DFT results

## m-HfO$_2$, Mo at the Hf position, overall spin moment 0 μB when the defect charge is +2, 1 μB when it is +1
r²SCAN results
remark: this method missed its lab check
transition level ε(2+/+) measured from the VBM: 1.43 eV
transition level ε(2+/+) measured down from the CBM: 3.16 eV